First-principles data

Crystal	Case	Functional	Remark	Result
non-crystalline Si₃N₄ with surface concentrations [NH₂] = 4.3 nm⁻² and [NH] = 4.3 nm⁻²	etch step (*N)3Si(NH2) + HF(g) + NH3(g) → (*N)2SiF(NH2) + *NH + NH3(g) (HF breaking the Si-N back bond, with NH3 as the proton's relay), four-coordinate Si site, Si-N = 1.73/1.73/1.79/1.79 Å in the initial state, 1.79 Å bond dissociates, 1.16 nm² periodic cell	rev-vdW-DF2//r2SCAN+rVV10	not checked against measurements; one patch of a glass that a learned potential made; one site of one small amorphous model; the surface is metastable, as it has a lower form	co-adsorption energy of both molecules before reaction (negative if bound) -1.42 eV
dimer-reconstructed Ge(100)-(2×1) surface with each dimer atom capped by one I	etch step (*Ge)2(*GeI)GeI + H2O(g) + H2O(g) → (*Ge)2(*GeI)Ge(OH) + HI(g) + H2O(g) (H2O replacing I, with a second H2O as the proton's relay), A = 1.28 nm² per surface cell	HSE06-D3(BJ)//r2SCAN+rVV10 with a CCSD(T) cluster correction	not checked against measurements	co-adsorption energy of both molecules before reaction (negative if bound) -0.52 eV; reaction energy (from the separated reactants to the separated products) 0.85 eV; reaction energy (from the separated reactants to the adsorbed products, before desorption) 0.26 eV; desorption energy of both gaseous products 0.59 eV
α-cristobalite SiO2(101) with 4.9 NH2 per nm²	etch step (*O)3Si(NH2) + HF(g) + HF(g) → (*O)3SiF + HF(g) + NH3(g) (HF replacing NH2, with a second HF as the proton's relay), 1.63 nm² cell	HSE06-D3(BJ)//r2SCAN+rVV10	not checked against measurements; the surface is metastable, as it has a lower form	co-adsorption energy of both molecules before reaction (negative if bound) -1.40 eV; reaction energy (from the separated reactants to the separated products) -0.61 eV; reaction energy (from the separated reactants to the separated products, at the best site found) -0.76 eV; reaction energy (from the separated reactants to the adsorbed products, before desorption) -1.41 eV; desorption energy of both gaseous products 0.80 eV
(2×1)-reconstructed Si₀.₅Ge₀.₅(100) surface with each dimer atom terminated by one hydrogen atom	etch step (*Ge)(*Si)GeF2 + HF(g) + H2O(g) → (*Si)GeF3 + *GeH + H2O(g) (HF breaking the Ge-Ge back bond, with H2O as the proton's relay; once the site has reacted with 1 HF), reactive Ge, pre-reaction bond lengths F 1.75, F 1.77, Si 2.39, Ge 2.42 Å, 2.42 Å bond broken, 1.22 nm² supercell	rev-vdW-DF2//r2SCAN+rVV10	not checked against measurements; one random arrangement of the alloy	co-adsorption energy of both molecules before reaction (negative if bound) -0.93 eV; reaction energy (from the separated reactants to the separated products) 0.07 eV; reaction energy (from the separated reactants to the adsorbed products, before desorption) -0.29 eV; desorption energy of the gaseous product 0.35 eV